When the Ba2 Bi1 Ca2 S1 Sb1(100) surface in I4mm (5.2 Å slab) is calculated with HSE06, the ionization potential is 3.28 eV.
When the (100) surface of Ga5PAs4 in I-4m2 (6.0 Å film) is calculated with PBEsol, the ionization potential is 5.05 eV.
We ran r2SCAN+D3(BJ) on an isolated sheet of In1 S2 Sb3 Te4 in P1 (1 ML) (remark: doubtful) and found that its ionization potential is 5.52 eV.
We ran rVV10 on an isolated sheet of Ga1 In1 S1 Te1 in P-3m1 (2L) and found that its ionization potential is 4.89 eV.